Simulation summary

r²SCAN+rVV10 run on α-cristobalite SiO2(101) with 4.9 single silanols per nm², band of the O-H stretch of hydrogen-bonded OH bonded to Si (one mode per cell) at the reacting site after the step Hf-O-H* + SiH3(NiPr2) → Hf-O-SiH3* + HNiPr2 (earlier: HfCl4 binds at O-H and loses Cl as HCl, then H2O replaces the grafted group's Cl with OH, releasing HCl (three times)), 1.6 nm² cell (remark: the product may have lower forms) finished: mean bond distance of the stretching bonds = 0.980 Å, axial component of the bond's Cartesian interatomic force constant = 40.8 eV/Å², H···O H-bond distance = 1.80 Å
rev-vdW-DF2 run on Si(100)-(2×1), with one H on each dimer atom, band of the N-C stretch of CH2 bonded to C and N (mixed with the rock of CH3 bonded to C; C-C stretch of CH3 bonded to C; the lower in wavenumber of 2 such; one mode per cell) at the reacting site after the step Si-H* + Hf(NEtMe)4 → Si-Hf(NEtMe)3* + HNEtMe, 1.2 nm² cell (remark: the product may have lower forms) finished: mean bond distance of the stretching bonds = 1.461 Å